1. orthorhombic MgSb₂O₆ [#65]: DFT (r2SCAN) effective mass of electrons 0.28 m0
2. rock-salt RbH [Fm-3m]: DFT (PBEsol) effective mass of electrons 0.46 m0
3. rhombohedral ordered Cs₀.₅Li₀.₅Cl₀.₅Br₀.₅ [#160], pressurized to 1 GPa: DFT (PBE) effective mass of electrons 0.42 m0
4. Ga3AlN4 [Pm], -2.25% biaxial strain in the (001) plane: GLLB-SC effective mass of electrons 0.23 m0
5. Pb2TiZrO6 [P4/mmm]: DFT (PBEsol) (remark: doubtful) effective mass of electrons 0.75 m0
6. monoclinic ordered Zn₀.₅Cd₀.₅Sn₂O₃ [#8]: DFT (PBE) effective mass of electrons 0.79 m0
7. rhombohedral ordered GaP₀.₈As₀.₂ [#160]: AM05 effective mass of electrons 0.19 m0
8. trigonal Al₂BAs₃ [#156]: DFT (r2SCAN) effective mass of electrons 0.12 m0
9. Cd4S3Se [P3m1]: PBE+D3(BJ) effective mass of electrons 0.12 m0
10. rhombohedral ZnCl₂ [#166]: r²SCAN+D3(BJ)-ATM (remark: doubtful) effective mass of electrons 0.38 m0
11. Sr2PbSnO6 [Fm-3m], on the lattice of Sr2TiSnO6: rVV10 effective mass of electrons 0.20 m0
12. cubic BaZrO3 [Pm-3m], -1.6% uniaxial strain along [110]: DFT (r2SCAN) effective mass of electrons 0.49 m0
13. triclinic Li₂H₆SeSO₁₀ [#1], under biaxial strain of +1.6% in the (010) plane, other dimensions fixed: DFT (PBEsol) effective mass of electrons 0.89 m0
14. monoclinic ordered Hf₀.₇₅Zr₀.₂₅S₁.₅Se₀.₅ [#6], biaxially strained by +3% in the (001) plane: r²SCAN+rVV10 effective mass of electrons 0.63 m0
15. rhombohedral HfSiC₂ [#160]: DFT (PBE) (remark: doubtful) effective mass of electrons 0.63 m0
16. ZnCdSSe [Pm]: GLLB-SC effective mass of electrons 0.14 m0
17. rhombohedral Ge₂ZrSnO₆ [#160], biaxially strained by -1% in the (101̄0) plane: LAK effective mass of electrons 0.70 m0
18. Pb2GeTe3 [P3m1]: DFT (PBEsol) effective mass of electrons 0.13 m0
19. Cs2In2Br3F3 [R3m]: DFT (PBEsol) effective mass of electrons 0.60 m0
20. ScAl3O6 [P-3m1], at 12 GPa: DFT (LDA) effective mass of electrons 1.82 m0
21. trigonal ordered Mg₀.₅Zn₀.₅O [#164], ε_[112̄0] = +2.4%, uniaxial: DFT (PBEsol) effective mass of electrons 0.29 m0
22. YGa2AlO6 [Cm]: DFT (r2SCAN) effective mass of electrons 0.35 m0
23. trigonal MgCd₃Zn₂S₆ [#156], biaxially strained by +2% in the (0001) plane: GLLB-SC effective mass of electrons 0.20 m0
24. rhombohedral ordered Mg₀.₅Zn₀.₅Se [#166]: DFT (PBEsol) (remark: doubtful: the gap is so narrow that the bands may be inverted) effective mass of electrons 0.21 m0